DFT results

Task: estimate the rev-vdW-DF2 result for solid Al2(C11H23NO3)2(Me)2 (C11H23NO3 has SMILES COCCN(CC(C)(C)[O-])CC(C)(C)[O-]) (P-1 phase, molecular solid, 1 formula unit in each primitive cell).
Answer: nearest Al–C distance between neighboring molecules 4.38 Å